{"compound": "gas-phase reaction ZnClBr → ZnBr + Cl", "method": "r²SCAN-D4//PBE0-D3(BJ)", "bond dissociation enthalpy, ΔH_298 [kJ mol⁻¹]": 423.2}
{"compound": "dissociative electron ionisation of isolated Sb(OH)₃ (products: Sb(OH)₂, OH⁺, 2 e⁻)", "method": "B2GP-PLYP-D3(BJ)//ωB97X-D3(BJ)", "remark": "not checked against measurements", "thermochemical threshold at 0 K [eV]": 16.75}
{"compound": "non-crystalline SiO₂ with 4.1 surface OH groups per square nanometer", "system": "reaction [C5H9O2]* + HfCl4 → Cl* + [C5H9O2]HfCl3 at a full inhibitor layer of pivalic acid (bound by tBuCOOH + OH* → C5H9O2* + H2O; 2.8 per nm²), 1.45 nm² surface unit cell", "method": "ωB97M-V//r²SCAN+rVV10", "remark": "not checked against measurements; a higher saddle may lie on the way; one patch of a glass that a learned potential made; the slab has a lower form", "energy of the transition state with respect to the separated reactants [eV]": -0.01, "activation barrier from the adsorbed state [eV]": 1.33}
{"compound": "cubic zirconium nitride", "system": "interstitial H diffusion, path: the lowest for long-range travel", "method": "DFT (r2SCAN)", "remark": "not checked against measurements", "diffusion energy barrier [eV]": 1.32, "migration volume (positive if pressure raises the barrier) [Å³]": 2.1, "minimum ∂E_m/∂ε_biax over orientations, (001) plane, tensile strain positive [meV/%]": -145, "strain derivative of the migration barrier for biaxial strain in the (001) plane (tensile positive), maximum over orientations [meV/%]": -8, "lowest (signed) strain coefficient of the migration energy among orientations, under uniaxial tension along [100] [meV/%]": -60, "largest (most positive) strain coefficient of the migration energy among orientations, under uniaxial tension along [100] [meV/%]": 53}
{"compound": "gas-phase ion-pair formation e⁻ + BH(OEt) → B(OEt)⁺ + H⁻ + e⁻", "method": "r²SCAN-D4//ωB97X-D3(BJ)", "remark": "not checked against measurements", "thermochemical threshold at 0 K [eV]": 10.40}
{"compound": "(111) twin boundary in MnP-type NiSi with interstitial hydrogen", "system": "solute coverage of 2.63 nm⁻²", "method": "r²SCAN + Landauer transport", "remark": "this method missed its lab check on pure metals' clean boundaries; may not be converged", "increase in resistance-area product over the clean boundary [fΩ m²]": 0.090, "area-specific resistance [fΩ m²]": 1.65, "mean electron reflection probability [%]": 50.2, "ballistic Landauer conductance per unit area [×10¹⁵ S/m²]": 0.3047}
{"compound": "zinc-blende GeSi", "space_group": "F-43m", "system": "Mg on Ge's site, ordered model, neutral, 2 unpaired electrons", "method": "hybrid DFT (HSE06)", "remark": "rough, as its electronic state depends on the k-points", "minimum principal value of the onsite force-constant tensor Φ_ii of the magnesium atom [eV/Å²]": 5.2, "intermediate principal on-site spring constant k_mid of magnesium [eV/Å²]": 5.2, "on-site force constant of Mg along the stiffest direction [eV/Å²]": 8.5}
{"compound": "4H-silicon carbide", "system": "C_Si, 4H polytype, charge 0, on the Si site with 4 C at 1.88 to 1.89 Å, atom: C with 4 C at 1.67 to 1.68 Å, part of the defect", "method": "HSE06 ΔSCF on r²SCAN geometries", "remark": "such values missed their lab check", "C 1s BE shift referenced to the mean over C sites in the pristine host [eV]": 3.47}
{"compound": "the reaction Ta(NH3)Br3* → TaBr3* + NH3* on N-terminated ε-TaN(10-11)", "method": "rev-vdW-DF2", "remark": "this method puts whole depositions too far uphill", "surface reaction energy ΔE, each adsorbate in its own cell [eV]": -0.48}
{"compound": "the gas-phase dissociative ionization e⁻ + GeH3(NCO) → GeH2(NCO) + H⁺ + 2 e⁻", "method": "B2GP-PLYP-D3(BJ)//ωB97X-D3(BJ)", "remark": "not checked against measurements", "thermochemical threshold at 0 K [eV]": 17.04}
{"compound": "dissociation of adsorbed CCCHCCHO into adsorbed CCCHCCO and H on Cu(111)", "method": "rev-vdW-DF2", "remark": "this method missed its lab check", "activation energy from the adsorbed reactant [eV]": 1.01}
{"compound": "Σ15 (5-12)[11-2] symmetric tilt grain boundary in CsCl-type RuAl", "method": "RPBE", "remark": "not checked against measurements", "grain-boundary energy, γ_GB [J/m²]": 1.526}
{"compound": "adsorbed N₂O on a bare β-Si₃N₄ (0001) surface", "system": "undissociated, 0.67 molecules/nm²", "method": "HSE06-D3//r²SCAN+rVV10", "remark": "not checked against measurements; the surface is metastable, as it has a lower form", "ΔE_ads (negative means binding) [eV]": -2.65}
{"compound": "interstitial O in a non-crystalline In-Ga-Zn mixed oxide (In:Ga:Zn = 2:1:3 by moles of metal)", "system": "at a site where it rests at charge 0 as a peroxide ion, with O bonded to Zn at 2.14 Å, In at 2.27 Å, In at 2.34 Å, and O bonded to Zn at 2.06 Å, Zn at 2.07 Å, Ga at 2.23 Å, Fermi level at the conduction band minimum, against ½O2", "method": "HSE06 (relaxed in HSE06)", "remark": "a learned potential made the glass; not checked against measurements, and a related check on crystals missed; one site in one model; includes a lasting rearrangement of the glass", "E_form, charge state -2 [eV]": -0.36}
{"compound": "CuI (bulk)", "space_group": "F-43m", "system": "etch reaction CuI(s) + pyridine(g) → CuI(py)(g) (py = pyridine)", "method": "RPBE//r²SCAN+rVV10", "remark": "only r2SCAN+rVV10 has a lab check's verdict", "energy change of the overall reaction per etched atom [eV]": -0.20}
{"compound": "B₃Rh₇", "space_group": "P6₃mc", "system": "r²SCAN geometry", "method": "DFT (PBEsol)", "product of bulk resistivity and electron mean free path for current along a, with constant mean free path [×10⁻¹⁶ Ω m²]": 13.8, "ρ₀λ product along c (constant mean free path approximation) [×10⁻¹⁶ Ω m²]": 15.0, "resistivity times electron mean free path (same λ for all states, from the directional mean of the conductivity) [×10⁻¹⁶ Ω m²]": 14.2}